Computed values

| formula | space group | functional | result | experiment |
|---|---|---|---|---|
| Sr2LaAl2O7 | I4/mmm | HSE06 hybrid DFT | highest O on-site moment magnitude within atom-centered spheres 0.24 μ_B | - |
| MnAs3O9 | C2221 | HSE06 hybrid DFT | highest Mn on-site moment magnitude within atom-centered spheres 3.42 μ_B | - |
| Ni3VTe2Se2 | Cmm2 | HSE06 hybrid DFT | highest Ni on-site moment magnitude within atom-centered spheres 0.96 μ_B; highest V on-site moment magnitude within atom-centered spheres 0.14 μ_B | - |
| K6InF12 | R-3 | HSE06 hybrid DFT | highest F on-site moment magnitude within atom-centered spheres 0.48 μ_B | - |
| TiRh2P12 | C2/c | HSE06 hybrid DFT | highest Ti on-site moment magnitude within atom-centered spheres 0.52 μ_B | - |
| K2LiMoCl6 | R-3m | HSE06 hybrid DFT | highest Mo on-site moment magnitude within atom-centered spheres 2.08 μ_B | - |
| RaFeAtO6 | P312 | HSE06 hybrid DFT | highest Fe on-site moment magnitude within atom-centered spheres 4.05 μ_B | - |
| MgNi2O4 | Pbcm | HSE06 hybrid DFT | highest Ni on-site moment magnitude within atom-centered spheres 0.93 μ_B | - |
| KMo3O6(PO4)2 | P21/m | HSE06 hybrid DFT | highest Mo on-site moment magnitude within atom-centered spheres 0.39 μ_B | - |
| BaAlIrO6 | P312 | HSE06 hybrid DFT | highest Ir on-site moment magnitude within atom-centered spheres 0.73 μ_B; highest O on-site moment magnitude within atom-centered spheres 0.19 μ_B | - |
| Ba3NbV2O9 | Cm | HSE06 hybrid DFT | highest V on-site moment magnitude within atom-centered spheres 1.47 μ_B | - |
| ordered Cs1.5K0.5CoCl4 | P-3m1 | HSE06 hybrid DFT | highest Co on-site moment magnitude within atom-centered spheres 2.58 μ_B | - |
| Rb2Y2BiO6 | C2/m | HSE06 hybrid DFT | highest O on-site moment magnitude within atom-centered spheres 0.15 μ_B; highest Bi on-site moment magnitude within atom-centered spheres 0.12 μ_B | - |
| PdAuF4 | C2/c | HSE06 hybrid DFT | highest Pd on-site moment magnitude within atom-centered spheres 0.83 μ_B; highest F on-site moment magnitude within atom-centered spheres 0.12 μ_B | - |
| Ba4CaMn2MoO12 | R3m | HSE06 hybrid DFT | highest Mn on-site moment magnitude within atom-centered spheres 2.57 μ_B | - |
| Ca2MnH6 | Fm-3m | HSE06 hybrid DFT | highest Mn on-site moment magnitude within atom-centered spheres 0.78 μ_B | - |
| BiIn2Te4 | I4/m | HSE06 hybrid DFT | highest Bi on-site moment magnitude within atom-centered spheres 0.44 μ_B | - |
| Fr2NaTiF6 | C2/m | HSE06 hybrid DFT | highest Ti on-site moment magnitude within atom-centered spheres 0.73 μ_B | - |
| NiSb3(PO4)6 | R3 | HSE06 hybrid DFT | highest Ni on-site moment magnitude within atom-centered spheres 2.26 μ_B | - |
| CsSn2MoF8 | P-1 | HSE06 hybrid DFT | highest Mo on-site moment magnitude within atom-centered spheres 1.76 μ_B | - |
| C12H20CoN2O12 | P-1 | HSE06 hybrid DFT | highest Co on-site moment magnitude within atom-centered spheres 2.65 μ_B | - |
| BiMnO3 | C2/c | HSE06 hybrid DFT | highest Mn on-site moment magnitude within atom-centered spheres 3.39 μ_B | BiMnO3 (monoclinic perovskite, C2): ordered moment = 3.2 μB (for Mn, 20 K, neutron powder diffraction) |
| ZnCoF6 | R-3 | HSE06 hybrid DFT | highest Co on-site moment magnitude within atom-centered spheres 0.93 μ_B | - |
| Cs2AgCrI6 | Fm-3m | HSE06 hybrid DFT | highest Cr on-site moment magnitude within atom-centered spheres 3.30 μ_B | - |